Calculations on VTaSiGe (Pmm2) with PBE yield a density of states within about 0.2 eV of the Fermi level of 0.492 states/eV per atom.

With MACE-MPA-0 (machine-learned potential), we obtain for NbRhBa3O7 (I4mm) (+1.2% biaxial strain in the (100) plane) a volume of 15.8 Å³ per atom.

Calculations on WTi3Si4 (Pmmm) with PBEsol yield a density of states within about 0.2 eV of the Fermi level of 0.553 states/eV per atom.

Calculations on NaGe (I4_1/acd) with PBE yield a density of 2.390 g/cm³, a mean distance to the nearest neighbour of 2.678 Å, a lattice constant a of 8.640 Å, a lattice constant c of 14.24 Å and a mean distance from the Ge site to its first shell of neighbours of 2.254 Å. As measured, NaGe (monoclinic, P21/c) has a density of 3.14 g/cm³ (X-ray density).

Calculations on cubic CrKRb2F6 with MS2 yield a mean electron mass of 2.61 electron masses.

With WC, we obtain for B3 AlP (on the lattice of GaP) a hole mass (harmonic mean over directions) of 0.339 m_e.

Calculations on Al2B3N4P (Cm) (at 3 GPa) with rev-vdW-DF2 yield a longest distance from B to its first shell of neighbours of 1.405 Å and a change in volume of -4.164 %.

Calculations on AlCu2Ag (R3m) (at 6 GPa) with PET-OMAD-S (machine-learned potential) yield a volume of 12.9 Å³ per atom.

Calculations on GeSiCSn (Pmm2) with PBE yield a density of states within about 0.2 eV of the Fermi level of 0.316 states/eV per atom and a mean Fermi velocity of 7.667 10⁵ m/s.

With PBEsol, we obtain for SnTiBa2O6 (Pmm2) a calculated smallest direct gap of 2.469 eV.

Calculations on Al2Sc3YN6 (C2) (+2% biaxial strain in the (001) plane, other dimensions held) with r²SCAN yield a calculated smallest direct gap of 1.835 eV.

With r²SCAN, we obtain for CuNaS (P4/nmm) a shear modulus (Hill average) of 28.98 GPa, a Young's modulus (Hill average) of 73.98 GPa, an elastic constant C11 of 108.6 GPa, an elastic constant C12 of 21.63 GPa and an elastic constant C13 of 36.86 GPa.

Calculations on Mo3Sb7 (Im-3m) with SevenNet-0 (machine-learned potential) yield a volume of 22.5 Å³ per atom.

With PET-OMat-S (machine-learned potential), we obtain for Mn3S4 (Fd-3m) (remark: not the ground state) a lowest optical phonon at the zone centre (negative if imaginary) of 100.8 cm⁻¹.

Calculations on Sn2ZrPb3O9 (P4/mmm) (on the lattice of Pb3ZrTi2O9) with r²SCAN (remark: doubtful) yield a hole mass (harmonic mean over directions) of 0.562 m_e.

Calculations on HS (P4_12_12) with r²SCAN+D3(BJ) (remark: doubtful) yield a hole mass (harmonic mean over directions) of 3.720 m_e and a Poisson's ratio (Hill average) of 0.302.